formula	symmetry	system	method	remark	result
ZrSi₂	Cmcm, #63	niobium atom occupying a silicon lattice site (Nb_{Si}), lowest-energy inequivalent site, rich limits bounded by the elemental phases or spontaneous vacancy formation, competing compounds not considered	r²SCAN	not checked against measurements	solution energy of Nb under Zr-rich conditions, relative to bulk Nb 0.55 eV; solution energy of Nb under Si-rich conditions, relative to bulk Nb 1.34 eV
TaN	P6̄m2, #187	platinum atom occupying a tantalum lattice site (Pt_{Ta}), element-rich limits at μi = μi(pure element) or where a vacancy formation energy reaches zero, other compounds neglected	optB86b-vdW on r²SCAN geometries	not checked against measurements	solution energy of Pt under Ta-rich conditions, relative to bulk Pt 4.66 eV; solution energy of Pt under N-rich conditions, relative to bulk Pt 1.99 eV
Ni₂Al₃	P3̄m1, #164	silicon atom occupying an aluminum lattice site (Si_{Al}), most favorable crystallographically distinct site	optB86b-vdW on r²SCAN geometries	not checked against measurements	dissolution energy of Si with elemental bulk Si and Al as reference states 0.11 eV
WSi₂	I4/mmm, #139	germanium atom occupying a tungsten lattice site (Ge_{W}), element-rich limits at μi = μi(pure element) or where a vacancy formation energy reaches zero, other compounds neglected	RPBE on r²SCAN geometries	not checked against measurements; may not be converged with the cell's size	solution energy of Ge under W-rich conditions, relative to bulk Ge 5.14 eV; solution energy of Ge under Si-rich conditions, relative to bulk Ge 4.23 eV